First-principles data

| Compound | Space group | System | Theory | ΔE_sub [eV] |
|---|---|---|---|---|
| A15 Nb3Ge | Pm-3n | Cd_Nb defect, 1/24 substitution | PET-MAD-S 1.6 (machine-learned potential) | 1.3 |